Calculated properties

compound; case; method; remark; result
freestanding Ga2O3 membrane with (010) faces and 10 cation layers, taken from the β polymorph (C2/m); indexed on a 12.2 × 3.0 × 5.8 Å cell, with 3 × (O added as a peroxide) on each face per 69 Å² cell; r2SCAN+rVV10; not checked against measurements; "effective coordination number in cation layer 1 from the surface, averaged over both faces 4.0; effective coordination number in cation layer 2 from the surface, averaged over both faces 4.7; effective coordination number in cation layer 3 from the surface, averaged over both faces 4.75; effective coordination number in cation layer 4 from the surface, averaged over both faces 4.9; effective coordination number in cation layer 5 from the surface, averaged over both faces 4.9"
(0001) slab in vacuum with 6 cation layers cleaved from bulk wurtzite GaN (space group P6_3mc); 2×2 cell, with 2 × (NH2⁻ added on the positive face and H⁺ added on the negative face) per 35 Å² cell; r2SCAN+rVV10; not checked against measurements; "layer-resolved ECoN, cation layer 1 from the positive (P+) polar surface 3.7; layer-resolved ECoN, cation layer 2 from the positive (P+) polar surface 3.8; layer-resolved ECoN, cation layer 3 from the positive (P+) polar surface 3.9; layer-resolved ECoN, cation layer 4 from the positive (P+) polar surface 3.9; layer-resolved ECoN, cation layer 5 from the positive (P+) polar surface 3.9; layer-resolved ECoN, cation layer 6 from the positive (P+) polar surface 3.8"
a free-standing (010) film of 5 cation layers cut from monoclinic (P21/c) HfO2; bare; r2SCAN+rVV10; not checked against measurements; "effective coordination number in cation layer 1 from the surface, averaged over both faces 5.3; effective coordination number in cation layer 2 from the surface, averaged over both faces 6.5; effective coordination number in cation layer 3 from the surface, averaged over both faces 6.6"